First-principles data

Compound  Symmetry  Case  Functional  Remark  Result
Al<sub>6</sub>Au<sub>5</sub>O<sub>12</sub>  Amm2  -  r²SCAN  -  bulk modulus 175 GPa
Ta<sub>3</sub>HfN<sub>6</sub>  P2<sub>1</sub>/m  (10-2)-oriented surface  r²SCAN  -  work function 3.64 eV
CuAgLu<sub>2</sub>S<sub>4</sub>  P3m1  -  r²SCAN  -  static permittivity that screens a point charge 13.7
ordered CaTe<sub>0.8</sub>S<sub>0.2</sub>  R-3m  -  r2SCAN+rVV10  -  volume 30.0 Å³/atom
Nb<sub>2</sub>BiS<sub>4</sub>  R-3m  (0001)-oriented surface  r2SCAN+rVV10  -  surface energy 0.23 J/m2
Cu8Ni4Fe3AlS16  P-4  -  r²SCAN  -  bulk modulus 86 GPa
reidite-type hafnium silicate  -  silver interstitial (Ag<sub>i</sub>)  the study of a defect (r2SCAN, against HSE06's band edges)  -  defect's formation energy in mid-gap, under the growth that favours it 7.52 eV; mid-gap cost of interstitial Ag from its element 7.52 eV
nickel nitrate (Ni(NO<sub>3</sub>)<sub>2</sub>)  C2/c  (211)-oriented surface  r2SCAN+U+rVV10  perhaps lowered by a distortion  surface energy 0.30 J/m2